MACE-MPA-0 (machine-learned potential) gives the iron nickel boride Fe5Ni3B4 (space group Amm2) a θ_D^el of 634.1 K.
MS1 predicts that neutral antisite Cu on the Pt sublattice (6-fold site) in Ca-Pt-Cu compound Ca3Pt7Cu2 (space group C2/m) (simulation box of 36 atoms) has an electronic DOS in a window of about ±0.4 eV centered on the Fermi energy of 0.528 states/eV per atom.
HSE06 gives C15 TiCo2 (space group Fd-3m) an electronic DOS in a window of about ±0.4 eV centered on the Fermi energy of 0.897 states/eV per atom.
HSE06 gives Ag at the vanadium position in L12 VPd3 (on 1 of 8 sublattice sites) an electronic DOS in a window of about ±0.4 eV centered on the Fermi energy of 0.659 states/eV per atom, a spin polarization ratio near the Fermi energy of 29.62 % and a maximum atom-resolved spin moment of 2.297 μ_B.
PBEsol predicts that YHfPt4Ga2 (space group P-6m2) has a computed bandgap of 0.00 eV.
LDA predicts that a neutral missing Mn atom in a sheet of MnAsSe4 (simulation box of 36 atoms) has an electronic DOS in a window of about ±0.4 eV centered on the Fermi energy of 0.545 states/eV per atom, a spin polarization ratio near the Fermi energy of 2.20 %, a net spin magnetisation per cell of 9.704 μ_B and a maximum atom-resolved spin moment of 2.698 μ_B.
LDA gives a 2D form of ZrPtSSe3 (space group Cm) (2-layer) (remark: doubtful) a VBM depth below vacuum of 5.31 eV.
MS0 gives Cs at the Rb position (12-fold site) in rubidium chromium hydride Rb3CrH6 (space group Fm-3m) (on 1 of 12 sublattice sites) a net spin magnetisation per cell of 12 μ_B and a maximum atom-resolved spin moment of 2.892 μ_B.
HSE06 gives a (110)-oriented surface of MgAg2TeSe4 (space group Imma) (t_film = 8.3 Å) a computed bandgap of 0.00 eV.
PBEsol predicts that a neutral missing Se atom in La2AsSe (space group Pmmn) (simulation box of 32 atoms) has an electronic DOS in a window of about ±0.4 eV centered on the Fermi energy of 0.486 states/eV per atom.
HSE06 predicts that CaPb3O2Po2 (space group Imma) has an energy relative to the composition-weighted average of Pb2OPo and Ca2OPo in their P4/nmm forms of 75.86 meV atom⁻¹.
LDA gives ordered In0.5Ga0.5F3 (space group R-3) a m_e* of 0.49 m_0.
r2SCAN gives a neutral missing Co atom (site 1 of 2) in magnesium cobalt bismuth oxide MgCo2BiO6 (space group R3) (40-site supercell, all Δμ = 0 relative to the elemental phases) a formation energy of 3.14 eV.
r2SCAN+SOC gives neutral antisite Sc on the Y sublattice in Y-Sc-Ir compound YSc4Ir5 (space group P4/mmm) (40-site supercell, all Δμ = 0 relative to the elemental phases) (remark: doubtful: it includes the strain energy of another functional's geometry) a formation energy of -0.50 eV.
HSE06+D3(BJ) gives the neutral Bi self-interstitial in Bi3Sb3Se2Te7 (space group P1) (simulation box of 30 atoms) a computed max. energy gap near E_F of 0.468 eV and a computed E_gap (HOMO-LUMO) of 0.000 eV.
PBEsol predicts that Ge at the Si position (site 7 of 10) in tin silicide Sn2Si5 (space group P1) (on 1 of 20 sublattice sites) has an energy of substitution of -0.01 eV.